crystal  space group  system  method  result
PtSe2 (platinum(IV) selenide)  -  Bi at the Pt position (Bi_Pt) in a sheet, 14.3% Bi-doped  DFT-PBE  height between the outermost atoms 2.906 Å; mean distance from the doped site to its 6 nearest neighbours 2.846 Å; change in area per atom 1.646 %
SiH  P-3m1  atomically thin sheet, 2L  r2SCAN+D3(BJ)  height between the outermost atoms 8.662 Å